Compound & System & Functional & Remark & Result \\
\hline
amorphous HfO$_2$ with 6.7×10¹⁴ F atoms/cm² & etch step *HfF4 + *O + HF(g) + HF(g) → *HfF4-F + *O-H + HF(g) (HF splitting its H-F bond over HfF4 and O, with a second HF as the proton's relay), at a site where one Hf atom starts bonded to O at 1.96, O at 2.03, O at 2.03, F at 2.16, F at 2.18, F at 2.25, F at 2.43 Å, 1.19 nm² cell & r2SCAN+rVV10 & one patch of a glass that a learned potential made; one site of one small amorphous model; the saddle covers only a later part of the step; the saddle may be that of another motion; the surface is metastable, as it has a lower form & Hf-F distance at the transition state (a bond that the reaction forms) 1.91 Å; F-H distance at the transition state (a bond that the reaction forms) 0.93 Å; O-H distance at the transition state (a bond that the reaction forms) 0.97 Å; F-H distance at the transition state (a bond that the reaction breaks, shorter of two) 2.46 Å; F-H distance at the transition state (a bond that the reaction breaks, longer of two) 4.30 Å; lower bound on the transition state's imaginary frequency 157 cm-1 \\
the reaction SiCl3CH3* → CH3* + SiCl3* on Si-terminated PtSi(011) (axes b < a < c) & - & harmonic transition-state theory on rev-vdW-DF2 & this method missed its lab check on barriers & log10 of the forward rate constant in s⁻¹ (200 °C) -4.8; log10 of the forward rate constant in s⁻¹ (300 °C) -1.8; log10 of the forward rate constant in s⁻¹ (400 °C) 0.3; log10 of the backward rate constant in s⁻¹ (300 °C, per site at unit coverages) -12.7; log10 of the reaction probability per collision from the gas (300 °C) -14.7 \\